orthorhombic Nb6Ta5Sb (space group Immm) | r2SCAN | Sb 5p orbital occupancy per atom: 3.4 | occupied Sb 5p band centre relative to EF: -4.35 eV
CuNi2(PO4)2 (space group P21/c) | r2SCAN+U | Curie temperature TC: 46 K | magnetic ordering temperature in the mean-field approximation: 81 K | Weiss temperature θW: -65 K | spin wave (SW) bandwidth WSW: 63 meV | magnon stiffness: 59 meV Å² | exchange stiffness coefficient: 0.50 pJ/m
tetragonal RuCrTa2 (space group P4/mmm) | r2SCAN | volume per atom: 15 Å³/atom
tetragonal RhWNb2 (space group P4/mmm) | r2SCAN | average Nb Bader charge: 0.94 e | average W Bader charge: -0.69 e | average Rh Bader charge: -1.20 e
monoclinic Ga5Zn4Ag (space group C2/m) | r2SCAN | Drude plasma energy ħΩ_p: 7.88 eV | vF,rms: 11.4 ×10⁵ m/s | bulk resistivity × electron mean free path: 9.59 ×10⁻¹⁶ Ω m² | lowest Drude plasma frequency: 6.76 eV | plasma frequency along the direction where it is highest: 8.69 eV | ρλ product along the best axis: 8.23 ×10⁻¹⁶ Ω m²
monoclinic C8H5ClN2O2 (space group P21/c) | r2SCAN+rVV10 | N 2p orbital occupancy per atom: 3.3 | nitrogen 2p band centre (filled states only, valence band top at zero): -5.30 eV | Cl 3p orbital occupancy per atom: 5.1 | chlorine 3p band centre (filled states only, valence band top at zero): -3.38 eV
orthorhombic Hg2TlCsSe4 (space group I222) | r2SCAN+rVV10 | shortest Hg–Se distance: 2.47 Å | shortest Tl–Se distance: 2.68 Å | shortest Cs–Se distance: 3.65 Å
monoclinic MnBi2Se4 (space group C2/m) | r2SCAN+rVV10 | elastic constant C11: 67.8 GPa | elastic constant C12: 30.5 GPa | elastic constant C13: 22.3 GPa | elastic constant C22: 85.9 GPa | elastic constant C23: 20.8 GPa | elastic constant C33: 48.6 GPa